Computed values

| Compound | Case | Theory | Remark | Result |
|---|---|---|---|---|
| TiN(111) fully covered by F atoms sitting where the next N layer would be | reaction Ru(tmm)(CO)3 → Ru(tmm)(CO)2* + CO (Ru(tmm)(CO)3 = tricarbonyl(trimethylenemethane)ruthenium), surface cell area 0.93 nm² | optB88-vdW//r²SCAN+rVV10 | not checked against measurements | reaction energy between isolated reactants and isolated products 1.21 eV |
| (CH3)2NNH2* decomposition to N(CH3)2* and NH2* over the N-terminated (10-11) facet of epsilon-TaN | - | r²SCAN+rVV10//rev-vdW-DF2 | not checked against measurements | ΔE of reaction with adsorbates at infinite separation -3.41 eV |
| surface reaction AlH(Me-amd)(ads) → AlH(ads) + Me-amd(ads) on Al/Co-terminated CoAl(110) | Me-amd: N,N'-dimethylacetamidinate | optB88-vdW//rev-vdW-DF2 | this method puts whole depositions too far uphill | ΔE of reaction with adsorbates at infinite separation 0.79 eV |
| decomposition of surface-bound ZnF$_2$ to surface-bound ZnF and fluorine adatom on Ir(111) | - | rev-vdW-DF2 | this method puts whole depositions too far uphill | ΔE of reaction with adsorbates at infinite separation 0.05 eV |
| NH(a) + O(a) → OH(a) + N(a) on Rh(111) | - | optB88-vdW//rev-vdW-DF2 | not checked against measurements | ΔE of reaction with adsorbates at infinite separation 0.40 eV |
| bare W(110) surface | reaction [CHO2]* + HfCp(NMe2)3 → NMe2* + [CHO2]Hf(C5H5)(NMe2)2* (HfCp(NMe2)3 = (cyclopentadienyl)tris(dimethylamido)hafnium) at a full inhibitor layer of HCOOH (bound by HCOOH → CHO2* + ½ H2; 7.4 per nm²), less one molecule per cell,, surface cell area 1.48 nm² | optB88-vdW//r²SCAN+rVV10 | not checked against measurements | final-state energy with products adsorbed, relative to reactants at infinite separation -0.45 eV |
| bare Mo(110) surface | reaction Ru(tmm)(CO)3 → C7H5O3Ru* + H* (by C-H scission; Ru(tmm)(CO)3 = tricarbonyl(trimethylenemethane)ruthenium) at a full inhibitor layer of butanal (bound by butanal → C4H7O* + ½ H2; 5.9 per nm²), surface cell area 1.54 nm² | r²SCAN+rVV10 | not checked against measurements; the inhibitors move aside, over an unknown barrier | final-state energy with products adsorbed, relative to reactants at infinite separation 1.98 eV |
| decomposition of surface-bound CH$_2$OH to surface-bound CHOH and hydrogen adatom on Ru(10$\bar{1}$1) | - | r²SCAN+rVV10//rev-vdW-DF2 | not checked against measurements | ΔE of reaction with adsorbates at infinite separation -0.38 eV |
| Cu$_2$O(100) with a bridging OH density of 5.6 nm⁻², as a model of the native oxide on Cu | reaction O-H* + Ru(EtCp)2 → O-Ru(EtCp)* + EtCpH (Ru(EtCp)2 = bis(ethylcyclopentadienyl)ruthenium), surface cell area 1.43 nm² | HSE06-D3(BJ)//r²SCAN+rVV10 | not checked against measurements | final-state energy with products adsorbed, relative to reactants at infinite separation 0.68 eV; reaction energy between isolated reactants and isolated products 1.69 eV; ΔE, separated reactants → separated products, annealed surface 1.48 eV; ΔE$_{des}$ (gaseous product) 1.02 eV |
| a-HfO$_2$ slab with 6.7 surface OH per nm² | reaction C6H11* + H2 → C6H12 + H* at a full inhibitor layer of 3-hexyne (bound by hexyne + H* → C6H11*; 2.5 per nm²), surface cell area 1.19 nm² | ωB97M-V//r²SCAN+rVV10 | r2SCAN+rVV10 missed its lab check on layers' densities and losses; one patch of a glass that a learned potential made | reaction energy between isolated reactants and isolated products -0.24 eV |
| dissociation of adsorbed CH$_2$OH into CHOH* and H* on Si-terminated C54 TiSi$_2$(111) | - | r²SCAN+rVV10//rev-vdW-DF2 | not checked against measurements | ΔE of reaction with adsorbates at infinite separation 0.49 eV |
| otherwise clean Si(001)-2×1, with its top layer of Ge | reaction SiH2* → Si* + H2(g) (elimination from an adsorbed fragment; the group's H leaves with one of its own H atoms) bridging the two atoms of one dimer (Ge and Ge), 2.36 nm² cell | RPBE//r²SCAN+rVV10 | not checked against measurements | overall reaction energy, products separated 1.16 eV; energy of reaction to the adsorbed products (desorption not included) 1.19 eV; desorption energy of the volatile product -0.03 eV |
| amorphous WO3 with 4.1 OH per nm² (a model of tungsten's native oxide) | reaction O-H* + HfCpCl3 → O-Hf(C5H5)Cl2* + HCl (HfCpCl3 = trichloro(cyclopentadienyl)hafnium), 1.46 nm² cell | r²SCAN+rVV10 | not checked against measurements; one patch of a glass that a learned potential made | final-state energy with products adsorbed, relative to reactants at infinite separation -0.80 eV; reaction energy between isolated reactants and isolated products -0.66 eV; ΔE$_{des}$ (gaseous product) 0.14 eV |
| H-terminated Ge(001)-(2×1) under +1.5% in-plane strain | reaction H* + H* → H2(g) (recombinative desorption; both atoms leave one Ge atom) with both atoms from the first of two neighbouring top atoms that aren't dimerised (GeH-H and GeH-H), 2.64 nm² supercell | HSE06-D3(BJ)//r²SCAN+rVV10 | not checked against measurements | overall reaction energy, products separated 0.96 eV; energy of reaction to the adsorbed products (desorption not included) 0.98 eV |
| glassy Si$_4$O$_5$N$_2$ | reaction Si-O + NH3 → Si-NH2 + H-O of one molecule with one Si-O bond, single site chosen for a low-energy TS and product: bond length 1.67 Å, Si under attack bound to 3 O and 1 N, departing O bound to 2 Si with a bond angle of 91° | PBE0-D3(BJ) on r²SCAN+rVV10 geometries | the same calculation in r2SCAN+rVV10 missed its lab check on reaction energies; a learned potential made the glass; other bonds change too | reaction energy relative to the gas-phase molecule and the pristine glass (negative = exothermic) -0.76 eV |
| hydrogenated amorphous silicon nitride (SiN:H) with 20% H (modelled as Si44N62H26) | reaction Si-N + HF → Si-F + H-N of one molecule with one Si-N bond, at one 1.8 Å bond picked as typical, with the attacked Si bonded to 4 N, and the leaving N to 3 Si at angles of 113° and 140° to the bond | PBE0-D3(BJ) on r²SCAN+rVV10 geometries | the same calculation in r2SCAN+rVV10 missed its lab check on reaction energies; the glass is a bond-switching model; the attacked bond doesn't fully break | reaction energy relative to the gas-phase molecule and the pristine glass (negative = exothermic) 0.54 eV |